Computed values

Calculations on the point defect In_{Sn} in rutile tin dioxide (charge +1, spin 1, about C2v symmetry, nucleus: Sn with 6 O at 2.05 to 2.08 Å, 4.79 Å from the atom with the most spin, mean of 4 alike) with hybrid DFT (HSE06) (remark: the isotropic part lacks core polarization) yield an isotropic ¹¹⁹Sn hyperfine coupling a of 8.59 MHz and an axial ¹¹⁹Sn hyperfine coupling b (A∥ = a + 2b) of -0.46 MHz.